Computed values

1. ordered LaI₀.₅Br₂.₅ (Cm): rVV10 hole mass (harmonic mean over directions) 0.801 m_e, shear modulus (Hill average) 12.17 GPa, Young's modulus (Hill average) 31.34 GPa, highest zone-centre vibration of the computed cell 157.4 cm⁻¹, energy of mixing from LaI3 and LaBr3 in the Cmcm structure 8.609 meV/atom, Poisson's ratio (Hill average) 0.287
2. HfAuIn (F-43m): TASK hole mass (harmonic mean over directions) 0.450 m_e
3. ordered InSbSe₀.₅S₀.₅Te₂ (Cm): HSE06+D3(BJ) (remark: doubtful) hole mass (harmonic mean over directions) 0.416 m_e
4. BaMg2H6 (P4/mmm): EV93 (remark: doubtful) hole mass (harmonic mean over directions) 0.783 m_e